Calculated properties

## B in-diffusion at Ru(101̄5) (stepped surface), B coverage 1.0 atoms/nm², from the most stable surface site to the most stable subsurface site up to 2.15 Å deep
BEEF-vdW + harmonic transition-state theory on rescaled rev-vdW-DF2 geometries and vibrations results
remark: not checked against measurements; the highest saddle may be that of a move along the surface; the saddle leads to a state with a displaced host atom
rate constant at 200 °C expressed as log₁₀(k/s⁻¹): -5.0
rate constant at 300 °C expressed as log₁₀(k/s⁻¹): -1.8
rate constant at 400 °C expressed as log₁₀(k/s⁻¹): 0.4

## outward N diffusion step at the NiAl(110) surface terminated by Al and Ni, adsorbed nitrogen at 5.7 atoms per nm² (4 per cell), only the most loosely bound atom below the surface, moving from its most favorable site between 2.15 and 4.3 Å deep to the most favorable one at most 2.15 Å deep
r2SCAN+rVV10 + harmonic transition-state theory on rescaled rev-vdW-DF2 geometries and vibrations results
remark: not checked against measurements
rate constant at 200 °C expressed as log₁₀(k/s⁻¹): 12.4
rate constant at 300 °C expressed as log₁₀(k/s⁻¹): 12.5
rate constant at 400 °C expressed as log₁₀(k/s⁻¹): 12.6

## HfSiO₄ in the amorphous state, reaction Si-O + CH3OH → Si-OCH3 + H-O of one molecule with one Si-O bond, at one 1.59 Å bond selected for low product energy, attacked Si coordinated by 4 O, leaving O by 1 Si and 1 Hf, Si–O–Hf angle 103°
transition-state theory on r2SCAN+rVV10 results
remark: not checked against measurements; a learned potential made the glass; other bonds change too; the search is unsure in glasses with a metal; includes the molecule's move from another atom, where it may react more easily; leaves out any barrier to the bond's final parting; no tunnelling or back reaction
log10 of the reaction rate constant k in s⁻¹ at 400 °C, starting from the molecular precursor state beside the bond: 10.0
log10 of the reaction rate constant k in s⁻¹ at 900 °C, starting from the molecular precursor state beside the bond: 11.5

## inward diffusion of N at the Al-terminated Al3Ti(110) surface, the most weakly bound atom of an adsorbed layer of 5.7 N atoms/nm² (4 per cell), with the others left on the surface, from its most stable site up to 2.15 Å deep to that 2.15 to 5 Å deep
BEEF-vdW + harmonic transition-state theory on rescaled rev-vdW-DF2 geometries and vibrations results
remark: not checked against measurements; a lower route may have been missed
rate constant at 200 °C expressed as log₁₀(k/s⁻¹): 0.9
rate constant at 300 °C expressed as log₁₀(k/s⁻¹): 3.0
rate constant at 400 °C expressed as log₁₀(k/s⁻¹): 4.5

## outward migration of atomic carbon at the scandium-terminated (010) surface of ScSi, cell axes with c < a < b, C density 1.7 nm⁻², from the best site ≤ 2.15 Å beneath the surface to the best surface site
RPBE + harmonic transition-state theory on rescaled rev-vdW-DF2 geometries and vibrations results
remark: not checked against measurements; a host atom moved far off its site; run without spin, though it may be magnetic
rate constant at 200 °C expressed as log₁₀(k/s⁻¹): -0.2
rate constant at 300 °C expressed as log₁₀(k/s⁻¹): 2.0
rate constant at 400 °C expressed as log₁₀(k/s⁻¹): 3.6

## inward diffusion of B at the Nb(110) surface, 1.6 B atoms/nm², from its most stable site up to 2.15 Å deep to that 2.15 to 4.3 Å deep
r2SCAN+rVV10 + harmonic transition-state theory on rescaled rev-vdW-DF2 geometries and vibrations results
remark: not checked against measurements
rate constant at 200 °C expressed as log₁₀(k/s⁻¹): -2.1
rate constant at 300 °C expressed as log₁₀(k/s⁻¹): 0.6
rate constant at 400 °C expressed as log₁₀(k/s⁻¹): 2.4

## SrTiO₃ in the amorphous state, reaction Ti-O + H2 → Ti-H + H-O of one molecule with one Ti-O bond, local environment of one typical 1.99 Å bond: 5 O around the attacked Ti, 2 Ti and 2 Sr around the departing O, with angles of 86°, 97° and 101° to the bond at the latter
transition-state theory on r2SCAN+rVV10 results
remark: not checked against measurements; a learned potential made the glass; other bonds change too; the search is unsure in glasses with a metal; reducing the cations instead may be far more favourable; includes the molecule's move from another atom, where it may react more easily; rough, as the saddle's unstable mode wasn't resolved; no tunnelling or back reaction
log10 of the reaction rate constant k in s⁻¹ at 400 °C, starting from the molecular precursor state beside the bond: 3.6
log10 of the reaction rate constant k in s⁻¹ at 900 °C, starting from the molecular precursor state beside the bond: 7.4

## inward diffusion of N at the Co/Si-terminated CoSi(100) surface, 1.3 N atoms/nm², from its most stable site on the surface to that up to 2.15 Å deep
r2SCAN+rVV10 + harmonic transition-state theory on rescaled rev-vdW-DF2 geometries and vibrations results
remark: not checked against measurements; the slab may have a lower magnetic state
rate constant at 200 °C expressed as log₁₀(k/s⁻¹): -13.8
rate constant at 300 °C expressed as log₁₀(k/s⁻¹): -9.2
rate constant at 400 °C expressed as log₁₀(k/s⁻¹): -5.9